First-principles data

α-ditantalum carbide (101̄0) surface, 8.0 Å thick layer
functional: PBE
calculated band-gap energy: 0.00 eV
lab value: bulk Ta2C (P-3m1): band gap = 0 eV (a metal, no gap)

L10 CoPt (101) surface, 13.1 Å thick layer
functional: WC
DOS within ~0.2 eV of EF: 1.216 states/eV per atom
spin polarization around the Fermi energy: -67.66 %
largest single-site spin moment (m_max): 1.950 μ_B